Simulation summary

O-covered W(110) (0.50 ML, threefold sites, 2×1), surface W atom (bonded to H, O and 10 W; 1.1 Å below the adsorbate-free surface's top heavy atom) beside the adsorbed product of the step N2H4 → NHNH2* + H* (N2H4 dissociates at a bond to H), coverage 0.88 per nm² by PBEsol ΔSCF on r2SCAN+rVV10 geometries (remark: its lab check passed, but had no case like this; the product may have lower forms) => W 4f7/2 binding energy (referenced to the Fermi level, calibrated to one measured line) 31.55 eV, XPS chemical shift of W 4f7/2 from the substrate component 0.16 eV